GGA-PBEsol gives GaSc3O in Cmcm, no. 63 a Debye temperature from elastic constants of 528.8 K.

GGA-PBEsol gives ordered HfAs0.5P0.5 in R-3m, no. 166 a Debye temperature from elastic constants of 338.6 K.